Calculated properties

r²SCAN gives NbCu$_3$Se$_3$S (R3m) a cell volume per atom of 22.2 Å³ per atom.
r2SCAN+U predicts that NbCrBa$_2$O$_6$ (P6$_3$/mmc) (absolute temperature 300 K) has an a-axis lattice thermal conductivity of 5.3 W m⁻¹ K⁻¹, a κ$_{ph}$ ∥ b of 5.3 W m⁻¹ K⁻¹ and a lattice part of the thermal conductivity along c of 4.9 W m⁻¹ K⁻¹.